Calculated properties

Ca3AgGa [Cmcm] was studied in DFT (r2SCAN), where its reflectance (450 nm) equals 42 %, its reflectance (550 nm) equals 64 %, its reflectance (633 nm) equals 70 % and its reflectance (650 nm) equals 72 %.
Cs2BiWO4(PO4) [Ibca] was studied in r2SCAN shifted to the HSE06 gap, where its refractive index at 589 nm (along a) equals 1.83, its refractive index at 589 nm (along b) equals 1.86 and its refractive index at 589 nm (along c) equals 1.82.
Na2CoO3 [C2/m] was studied in r2SCAN+U, where its largest spin moment within a sphere equals 1.00 μB.
Ba2SrGe6 [Immm] was studied in DFT (r2SCAN), where its interband ε2 (0.5 eV) equals 5.2, its interband ε2 (0.75 eV) equals 2.5, its interband ε2 (1 eV) equals 2.0, its interband ε2 (1.25 eV) equals 3.9, its interband ε2 (1.5 eV) equals 9.0 and its interband ε2 (2 eV) equals 12.